Calculated properties

At the PBEsol level, randomly placed Zn atoms on Ru sites in Ru (No. 194) (c = 6.2/100 per lattice site) shows a DOS at E$_{F}$ of 0.82 states/(eV atom).

According to r2SCAN on HSE06 geometries, Cu$_{Zn}$–N$_{O}$ in ZnO (zinc oxide) (charge -1, spin 1/2, about C3v symmetry, nucleus: Cu with 1 N at 1.87 Å and 3 O at 2.04 Å, part of the defect and with the most spin) has a net unpaired spin inside the atomic Voronoi polyhedron of 0.597 electrons.

According to r²SCAN, Co on Ga's site in GaAl3P4 (P-43m) (an ordered alloy) has an unpaired electron count at charge +1 of 1, an unpaired electron count at charge -1 of 3, a local magnetic moment on the Co atom in charge state +1, within its PAW sphere of 0.97 μ_B and a local magnetic moment on the Co atom in charge state -1, within its PAW sphere of 2.21 μ_B.

At the harmonic transition-state theory on rev-vdW-DF2 level, the reaction Mo((CH3)3CN)2(N(CH3)2)2* → Mo((CH3)3CN)2(N(CH3)2)* + N(CH3)2* on Si-terminated tetragonal MoSi2(112) precovered with 3.6 I per nm² (in-plane cell area 1.65 nm²) (remark: this method missed its lab check on clean surfaces' barriers; no saddle was found on the path; may be too fast, as any rise to the separated fragments isn't counted) shows a log10 of the forward rate constant in s⁻¹ at 200 °C of 3.6, a log10 of the forward rate constant in s⁻¹ at 300 °C of 5.5 and a log10 of the forward rate constant in s⁻¹ at 400 °C of 6.7.

According to harmonic transition-state theory on RPBE//rev-vdW-DF2, the reaction IrCp(CO)2* → Ir(CO)2* + (Cp)* on Ir(111) precovered with 1.9 (Cp) per nm² (in-plane cell area 1.61 nm²) (remark: the layer has a lower arrangement that the search missed; may be too fast, as any rise to the separated fragments isn't counted) has a decadic logarithm of the reactive sticking coefficient at 300 °C in the absence of blocking by the layer of -8.5.

At the DD-PBE0 on HSE06 geometries level, C$_{O}$–La$_{Hf}$ in HfZrO$_{4}$ (hafnium zirconium oxide) (No. 7) (polar orthorhombic phase, Hf and Zr in alternate (001) planes, charge 0, spin 1/2, on the O site with 2 Hf and 2 Zr at a mean 2.19 Å, about C1 symmetry, nucleus: La with 7 O at 2.29 to 2.79 Å and 1 C at 2.58 Å, part of the defect, 2.58 Å from the atom with the most spin) (remark: this charge is never the stable one) shows a net unpaired spin inside the atomic Voronoi polyhedron of 0.017 electrons.

According to r2SCAN on r2SCAN+rVV10 geometries, intact adsorbed InBr3 on α-cristobalite SiO2(101) with 4.9 single silanols per nm² (coverage 0.61 per nm²) has a change in vacuum level on adsorption (after minus before) of 0.34 eV.

According to r2SCAN+rVV10//rev-vdW-DF2, HCO(a) → CH(a) + O(a) on the Mo(110) surface with a preadsorbed oxygen density of 10.7 atoms/nm² (in-plane cell area 1.12 nm²) (remark: the same calculation in rev-vdW-DF2 missed its lab check on clean surfaces' barriers; the layer has a lower arrangement that the search missed) has an intrinsic activation energy of the surface step, from the adsorbed reactant of 0.63 eV, a reverse activation barrier from the separately adsorbed products of 2.07 eV and a ΔE$_{a}$,app (covered − clean), with gas-phase reference states of 0.77 eV.

At the RPBE//r2SCAN+rVV10 level, the etch step *OH + *OH → *O + H2O(g) (H2O forming from OH and a neighbouring OH; once the site has reacted with 2 HF) on pristine (010) facet of β-phase Ga$_{2}$O$_{3}$ (simulation cell of 1.37 nm²) (remark: not checked against measurements; a higher saddle may lie on the way; the initial surface may have a lower form; the product is barely a minimum; the saddle covers only a later part of the step; the saddle covers only part of the step; the surface is metastable, as it has a lower form) shows an activation energy of the reverse reaction starting from the adsorbed products of 0.08 eV.

At the r2SCAN+rVV10 level, a zero-bias junction of w-Al$_{0.75}$Y$_{0.25}$N(0001) with Hf-terminated HfN(111) on both sides (t$_{FE}$ = 8 cation layers, ordered alloy (minority-cation zigzag chains), B1-HfN strained to match the FE, single domain, abrupt electrode/FE interfaces) (remark: not checked against measurements) shows an internal electric field along the film normal (positive along the polarization) of 2.8 MV/cm.

According to r²SCAN, Os hopping between interstitial positions in Ta$_{2}$N (tantalum nitride) (No. 162) (remark: not checked against measurements) has a barrier to migration parallel to the (001) plane of 2.33 eV, a 3D migration barrier of 2.95 eV and a highest saddle-point energy along the Os diffusion path relative to bulk Os of 8.51 eV.

According to HSE06 ΔSCF on r2SCAN geometries, the nearest metal to an H on metal at an O vacancy holding two H (charge 0) in low-density amorphous InGaZnO$_{4}$ (4.75 g/cm³) (remark: not checked against measurements; a learned potential made the glass; some sites include a lasting rearrangement of the glass) has a highest In 3d core-level shift among 6 In sites, relative to the mean In 3d binding energy of the defect-free film of 0.31 eV, a site-to-site variation (1σ) in the In 3d core-level shift across the 6 sites where the atom in question is In of 0.18 eV, a ΔE$_{B}$(Zn 2p) relative to the Zn average in the defect-free film (mean of 6 sites where the atom is Zn) of 0.07 eV, a Zn 2p binding energy minus its mean value in the defect-free film (minimum over 6 Zn sites) of -0.54 eV, a highest Zn 2p core-level shift among 6 Zn sites, relative to the mean Zn 2p binding energy of the defect-free film of 0.43 eV and a site-to-site variation (1σ) in the Zn 2p core-level shift across the 6 sites where the atom in question is Zn of 0.37 eV.